Computed values

BLYP gives Sr2Sc2O5 (C2/m) (remark: doubtful: it includes the strain energy of another functional's geometry) a ΔHf of -3.43 eV/atom. DFT-PBEsol gives Ti substituting for Nb (TiNb) in niobium sulfide (Nb₃S₄) (P6₃/m) (substitution level 1/12) an energy of substitution of -0.69 eV.